DFT results

Within r²SCAN, orthorhombic VMoN2 (No. 38) is found to have a resistivity at 300 K of 15.2 μΩ cm. monoclinic Ba2AuIn3 (No. 8) was studied in r²SCAN, where its resistivity at 300 K equals 124.2 μΩ cm. trigonal Ti3Nb3C4Si2 (No. 156) was studied in PBEsol, where its resistivity at 300 K equals 24.5 μΩ cm. Sc3RuAg2 (P4/mmm) (on the lattice of Sc3RuPt2) was studied in PBEsol, where its resistivity at 300 K equals 12.0 μΩ cm. Within r²SCAN, tetragonal SrMg2Si2 (No. 139) is found to have a resistivity at 300 K of 45.0 μΩ cm. Within PBEsol, tetragonal Ti2Zn2NiCuAl2 (No. 115) is found to have a resistivity at 300 K of 47.7 μΩ cm. Within r²SCAN, CaLaSi2 (Pmc21) is found to have a resistivity at 300 K of 103.4 μΩ cm. orthorhombic Nb2PtSi2 (No. 71) was studied in r²SCAN, where its resistivity at 300 K equals 26.6 μΩ cm. Cu6GaGe (P-6m2) (on the lattice of Cu6SnGe) was studied in r²SCAN, where its resistivity at 300 K equals 9.8 μΩ cm. Within r²SCAN, rhombohedral Ba2CuAu (No. 160) is found to have a resistivity at 300 K of 34.2 μΩ cm. Nb6VPt (Pm-3) was studied in PBEsol, where its resistivity at 300 K equals 90.5 μΩ cm. monoclinic NbN (No. 8) (in the unit cell of WN) was studied in r²SCAN, where its resistivity at 300 K equals 39.3 μΩ cm. In experiments on unstrained NbN (fcc, Fm-3m), the resistivity is 78 μΩ cm. Within PBEsol, Sc2IrNi3 (R-3m) is found to have a resistivity at 300 K of 34.5 μΩ cm. hexagonal CaZnSn (No. 194) (in the unit cell of BaZnSn) was studied in PBEsol (remark: doubtful), where its resistivity at 300 K equals 210.6 μΩ cm. Within PBEsol, tetragonal AuPd5As (No. 123) is found to have a resistivity at 300 K of 7.9 μΩ cm. L12-ordered Au3Cu was studied in r²SCAN, where its resistivity at 300 K equals 5.1 μΩ cm. Experiment gives it a resistivity of 3.7 μΩ cm (298 K, ordered, phonon part only).